DFT results

formula	symmetry	case	theory	remark	result	experimental value
Co2Pt3Cd	P4/mmm	-	r²SCAN	the magnetic order is undecided	magnetization M 0.00 μB/atom	-
Na₂Ca₆Mn₈Si₁₅H₃O₄₂(BO₃)	P1	gap: HSE06, wavelength: 589, thickness: 500	r2SCAN+U	-	calculated Kane energy at the minimum direct band gap 0.01 eV	-
MgV₁₀Cu₇	Amm2	-	r²SCAN	-	magnetization M 0.00 μB/atom	-
Pt₄Ga₃Ge₄	P6₃mc	-	r²SCAN	-	magnetization M 0.00 μB/atom	-
Bi₂SeS₂ (0001)	P321	-	r2SCAN+rVV10	-	surface formation energy 0.11 J m-2	-
BaTcO₃ (210)	Pm-3m	-	r²SCAN	-	surface formation energy 1.54 J m-2	-
Rb₃SeS₄	P-4c2	-	r2SCAN+rVV10	-	magnetization M 0.00 μB/atom	-
RbYHf2O6	P4/mmm	-	r2SCAN+rVV10	-	atomic volume 16.6 A^3/atom	-
GaAl3N4	Cm	-	r2SCAN+rVV10, averaged at 300 K	-	mean hole effective mass m_h* 1.26 m_e	-
MgPtAu₄Sc₂O₈ (22-1)	C2/m	-	r²SCAN	-	surface formation energy 0.94 J m-2	-
Ba₂Ge₃SiO₁₀	Pc	-	HSE06 with spin-orbit coupling where it matters, at 300 K	-	conduction-band DOS effective mass from HSE06 0.53 m_e	-
RaCN₂ (01-12)	R-3m	-	r2SCAN+rVV10	-	surface formation energy 0.30 J m-2	-
WReON3H2	Pm	-	r2SCAN+rVV10	-	atomic volume 9.2 A^3/atom	-
CeThO₄ (01-13)	P-3m1	-	r2SCAN+rVV10	may be polar	surface formation energy 1.33 J m-2	-
Rb₂CaInOF₅	I4mm	-	r²SCAN	-	electron self-trapping energy 0.95 eV; electron polaron level below the CBM 3.12 eV; electron self-trapping energy at a metal or metalloid site 0.95 eV	-
Ta₂VAu₂C₂ (0001)	R-3m	-	r²SCAN	on (0001), next to Au	DFT-r2SCAN reaction barrier for H₂O dissociation starting from the free molecule and clean surface 1.33 eV; r2SCAN activation energy for dissociation of adsorbed H₂O 1.62 eV; r2SCAN TS energy for H₂O dissociation relative to the gas-phase molecule and clean surface 1.33 eV; H₂O dissociated-state energy with the fragments next to each other (r2SCAN meta-GGA) 0.86 eV	-
ZrTc₄Ge₂	P4₂/mnm	-	r²SCAN	-	ΔH_f -0.37 eV atom⁻¹	-
KAu₃Ga₄ (101)	P4/mmm	-	r²SCAN	-	surface formation energy 0.63 J m-2	-
Rh₂HfSn	P6₃/mmc	-	r²SCAN	-	atomic volume 17.7 A^3/atom	-
molybdenum(VI) sulfide	P2₁/m	-	rev-vdW-DF2	-	atomic volume 17.4 A^3/atom	-
MgPdS	F-43m	-	r²SCAN	-	atomic volume 17.5 A^3/atom	-
stannic pyrophosphate (001)	P-1	-	r2SCAN+rVV10	-	E_vac − E_VBM (semilocal DFT) 8.69 eV; semi-local DFT electron affinity (EA) 3.57 eV	-
lithium niobite	R3m	V_Nb[0], Nb-rich	r²SCAN	-	E_f 3.59 eV	-
Zr₇AgGa₂	P4/mmm	-	r²SCAN	-	D_calc 7.23 g cm⁻³; decomposition energy ΔE_d (compound minus competing phases) 52 meV/atom; cohesive energy of the solid 5.13 eV atom⁻¹; DOS(E_F) 0.80 per eV per atom	-
CaGe₂O₅	C2/c	-	r2SCAN, Reuss's bound at 300 K	-	B_R (300 K, r2SCAN) 102.2 GPa	-
La2CdO2Se2	P42/nmc	-	r²SCAN	-	bulk modulus B 69 GPa	-
Ni6IrAl6Si2	R3m	interstitial He	r²SCAN	-	binding energy E_b of one inserted He atom -1.60 eV; effective volume of one added helium atom 3.7 Å³; change in total magnetic moment of the cell on adding one He atom 0.00 Bohr magnetons	-
cupric telluride	R-3m	-	r2SCAN+D4	-	D_calc 6.77 g cm⁻³; decomposition energy ΔE_d (compound minus competing phases) 75 meV/atom; DOS(E_F) 0.61 per eV per atom	CuTe (orthorhombic, Pmmn): density = 7.09 g/cm³ (298 K)
RbCaReO₅	Cmcm	-	r²SCAN	-	shear modulus 11 GPa; Young's modulus 28 GPa	-
IrCd₄ (110)	Im-3m	-	r²SCAN	on (110), O next to Cd and Ir, H to Ir	H₂O dissociated-state energy with the fragments next to each other (r2SCAN meta-GGA) -0.75 eV	-
Pd₃Te₂	R32	-	LDA	-	D_calc 9.42 g cm⁻³; decomposition energy ΔE_d (compound minus competing phases) -37 meV/atom; DOS(E_F) 0.32 per eV per atom	Pd3Te2 (Rh3Te2 type, Cmcm): density = 9.87 g/cm³ (X-ray density, X-ray diffraction)
Li₃Ba₄CuAs₄	P6₃/mmc	-	HSE	-	calculated E_g^dir 1.06 eV; calculated band gap with SOC 0.98 eV	-